Simulation summary

Q: What does PBEsol+D3 give for trigonal LiRbGeF<sub>6</sub> (P312, No. 149)?
A: The theoretical band gap is 5.9 eV.

Q: What does r2SCANh give for trigonal SnPb<sub>5</sub>S<sub>3</sub>Te<sub>3</sub> (P3m1, No. 156)?
A: The strong optical absorption onset E<sub>onset</sub> at 10 μm⁻¹ is 1.708 eV, the spectral reflectance at 589 nm is 53.56 %, the refractive index at a wavelength of 589 nm is 6.101, the absorption index k at 589 nm is 1.458, the refractive index at a wavelength of 193 nm is 1.034 and the absorption index k at 193 nm is 1.626.

Task: estimate the r²SCAN result for tetragonal Ta-Al-Sn compound Ta<sub>4</sub>AlSn (I422, No. 97).
Answer: calculated density 13.21 g/cm³, mean nearest-neighbour (NN) spacing 2.731 Å, a 6.424 Å, cell parameter along the c axis 5.298 Å and ⟨d⟩ from the Sn site to its 10 NNs 2.748 Å

Task: estimate the HSE06 result for rhombohedral titanium bismuth arsenide Ti<sub>2</sub>BiAs (R-3m, No. 166).
Answer: DOS near E<sub>F</sub> (about ±0.2 eV) 0.456 states/eV per atom, Fermi velocity averaged over the Fermi surface 3.690 10⁵ m/s, Hill shear modulus 53.71 GPa, Hill-averaged Young's modulus 137.6 GPa, elastic tensor component C<sub>11</sub> 164.6 GPa and elastic tensor component C<sub>12</sub> 69.83 GPa

Task: estimate the r²SCAN result for elpasolite AlKCs<sub>2</sub>F<sub>6</sub> (Fm-3m, No. 225).
Answer: electron effective mass 0.45 mₑ

Q: What does HISS give for tetragonal iron digermanide (P4<sub>2</sub>/mnm, No. 136) (remark: doubtful)?
A: The electron effective mass is 7.02 mₑ.

Task: estimate the MN12-SX result for rhombohedral radium platinum chloride RaPtCl<sub>6</sub> (R-3m, No. 166) (+0.75% biaxial strain in the (0001) plane).
Answer: theoretical direct gap E<sub>g</sub>,dir 3.328 eV and median photon energy of the optical transitions 9.419 eV

Q: What does LAK give for orthorhombic tungsten antimonide WSb<sub>2</sub> (Pnnm, No. 58)?
A: The E<sub>form</sub> is 0.5 eV/atom.

In the lab, unstrained MnAl (τ, P4/mmm) shows an ordered moment of 1.94 μB (for Mn).
Task: estimate the r2SCAN-L result for MnAl (Pm-3m) (+0.5% biaxial strain in the (110) plane).
Answer: DOS near E<sub>F</sub> (about ±0.2 eV) 0.994 states/eV per atom, Fermi velocity averaged over the Fermi surface 2.687 10⁵ m/s, spin polarization near the Fermi level -77.51 %, maximum local spin moment 1.993 μ_B, strain energy -2.233 meV atom⁻¹ and avg. in-plane stress (+ = tension) 1.175 GPa

Task: estimate the PET-OMat-S (machine-learned potential) result for Al5GaAs5Se (P1).
Answer: volume per atom 19 Å³ per atom

In experiments on unstrained NaSn0.5Mn0.5S2 (alloy, trigonal, R-3m), the band gap is 0.7 eV.
Task: estimate the DD-PBE0 result for tetragonal sodium manganese tin sulfide Na<sub>2</sub>MnSnS<sub>4</sub> (I-4, No. 82) (on the lattice of Na2MnSnSe4).
Answer: theoretical band gap 2.8 eV

Task: estimate the PET-OMat-S (machine-learned potential) result for tetragonal Sn<sub>6</sub>Si<sub>3</sub>C (I-4m2, No. 119) (remark: without LO-TO splitting).
Answer: highest Γ-point phonon frequency 414 cm⁻¹

Q: What does v2-sregTM give for tetragonal Fe-Ru-Cu compound Fe<sub>2</sub>Ru<sub>9</sub>Cu (P4/mmm, No. 123) (-1.5% biaxial strain in the (001) plane)?
A: The net magnetization is 0.1 μB per atom.

Task: estimate the PBEsol result for InFeIr2 (Fm-3m).
Answer: frequency of the lowest Γ-point optical mode (negative values denote imaginary frequencies) 124.8 cm⁻¹

Q: What does evGW0@PBEsol give for triclinic mercury gallium bromide HgGaBr<sub>4</sub> (P-1, No. 2) (+4.5% biaxial strain in the (001) plane)?
A: The theoretical band gap is 4.5 eV.

Task: estimate the r2SCAN+D3(BJ) result for triclinic Na<sub>2</sub>H<sub>16</sub>SO<sub>12</sub> (P-1, No. 2) (+1.5% biaxial strain in the (001) plane).
Answer: theoretical band gap 5.9 eV

Q: What does LDA give for FeCo4Pd (P3m1)?
A: The net magnetization is 1.5 μB per atom.

Task: estimate the MACE-MPA-0 (machine-learned potential) result for tetragonal iron aluminum silicide Fe<sub>4</sub>AlSi<sub>3</sub> (P4/mmm, No. 123) (-0.8% biaxial strain in the (100) plane).
Answer: strain energy 2.296 meV atom⁻¹ and avg. in-plane stress (+ = tension) -4.530 GPa

Task: estimate the r²SCAN result for B19 MoRh (Pmma) (-1.2% uniaxial strain along [100]).
Answer: a 4.355 Å, b 2.745 Å, cell parameter along the c axis 4.836 Å, calculated density 11.43 g/cm³, mean nearest-neighbour (NN) spacing 2.681 Å and shortest Mo–neighbor distance in the first coordination shell 2.681 Å

Q: What does HSE06 give for monoclinic ScYSe<sub>2</sub>O<sub>6</sub>F<sub>2</sub> (Pm, No. 6) (-0.8% biaxial strain in the (010) plane)?
A: The theoretical band gap is 5.1 eV.

Task: estimate the HSE06 result for Zn2LaSi2 (P4/mmm).
Answer: DOS near E<sub>F</sub> (about ±0.2 eV) 0.232 states/eV per atom

Q: What does PBEsol give for hexagonal yttrium lead carbide Y<sub>2</sub>PbC (P6<sub>3</sub>/mmc, No. 194)?
A: The volume per atom is 22 Å³ per atom.

Task: estimate the PET-OMAD-S (machine-learned potential) result for monoclinic zirconium vanadium silicide Zr<sub>2</sub>V<sub>2</sub>Si<sub>3</sub> (C2/m, No. 12).
Answer: frequency of the lowest Γ-point optical mode (negative values denote imaginary frequencies) 115.0 cm⁻¹

Q: What does PBEsol give for orthorhombic cesium gold antimonide Cs<sub>2</sub>AuSb (Cmcm, No. 63)?
A: The m<sub>h</sub>* (harmonic average over directions) is 1.043 mₑ, the Hill shear modulus is 5.01 GPa, the Hill-averaged Young's modulus is 13.46 GPa, the ν<sub>H</sub> is 0.343 and the longitudinal sound velocity v<sub>l</sub> (polycrystalline) is 1.871 km/s.